crystal; symmetry; case; observed; functional; remark; surface energy [J/m2]
cubic CrIr3; No. 221; (311) face, d_slab = 6.8 Å; -; rMS-RPBEl; doubtful: it includes the strain energy of another functional's geometry; 3.31
trigonal Nb3VN4; No. 156; (11-20) face, d_slab = 4.7 Å; -; r²SCAN+SOC; doubtful: it includes the strain energy of another functional's geometry; 1.38
beta-cobalt metal; -; (111) face, d_slab = 4.0 Å; Co (Fm-3m): mean surface energy 1.95 J/m² (solid-vapour, near melting point); DFT (LDA); -; 2.62
CsK2Br3; Immm; (010) surface, 3.4 Å film; -; r²SCAN+D4; -; 0.14
PbHfO3; R-3; (10-11) surface, 13.9 Å film; -; r²SCAN+SOC; doubtful: it includes the strain energy of another functional's geometry; 0.96
Sr2BeP2; Cmc21; (100) surface, 7.9 Å film; -; HSEsol+SOC; doubtful: it includes the strain energy of another functional's geometry; 0.99
In4SnTe5; I4/mmm; (100) surface, 6.6 Å film; -; DFT-r2SCAN; -; 0.34
hexagonal Hf4C2AsTe; No. 187; (11-20) face, d_slab = 3.4 Å; -; DFT-HSE06; doubtful: it includes the strain energy of another functional's geometry; 1.42
tetragonal MgRh2Al; No. 123; (110) face, d_slab = 10.6 Å; -; DFT-r2SCAN; -; 2.02
trigonal Sc2Pd3Al; No. 164; (10-10) face, d_slab = 11.7 Å; -; DFT-r2SCAN; -; 1.53
rhombohedral ordered Cd0.8Hg0.2Se; No. 160; (11-20) face, d_slab = 8.6 Å; -; DFT-PBEsol; -; 0.30
triclinic Ag4Al5; No. 2; (001) face, d_slab = 13.5 Å; -; HSEsol; doubtful: it includes the strain energy of another functional's geometry; 0.86
LaPd2Sn2; C2/m; (010) surface, 10.2 Å film; -; DFT-r2SCAN; -; 1.22
rhombohedral Ca4Ag2InGa; No. 166; (11-20) face, d_slab = 7.8 Å; -; PET-MAD-S 1.6 (machine-learned potential); -; 0.72
Mg4In3Ga2; C2/m; (110) surface, 8.0 Å film; -; DFT-PBEsol; doubtful: the cells may differ in a second way, such as a distortion that only some of them made, so their differences needn't come from the stated change; 0.68
orthorhombic Ti2ZnGe3; No. 38; (010) face, d_slab = 5.5 Å; -; AM05; doubtful: it includes the strain energy of another functional's geometry; 2.13
monoclinic Rb2TiBr4I2; No. 12; (010) face, d_slab = 3.7 Å; -; DFT-HSE06; -; 0.07
rhombohedral V6Au; No. 148; (10-10) face, d_slab = 12.9 Å; -; DFT-HSE06; doubtful: it includes the strain energy of another functional's geometry; 2.49
tetragonal BaPt2Al2; No. 129; (100) face, d_slab = 11.1 Å; -; DFT-PBEsol; -; 0.96
tetragonal Pt3Cu2; No. 83; (110) face, d_slab = 4.3 Å; -; DFT-HSE06; doubtful: it includes the strain energy of another functional's geometry; 1.97
orthorhombic TaNiGe; No. 62; (010) face, d_slab = 5.6 Å; -; DFT-HSE06; doubtful: it includes the strain energy of another functional's geometry; 2.56
rhombohedral PdNiF2; No. 166; (11-20) face, d_slab = 7.1 Å; -; DFT-PBEsol; -; 0.65
D019 MoCo3; P63/mmc; (0001) surface, 6.0 Å film; -; WC; doubtful: it includes the strain energy of another functional's geometry; 3.21
Ga3NPAs; Imm2; (010) surface, 5.5 Å film; -; DFT-PBEsol; -; 0.86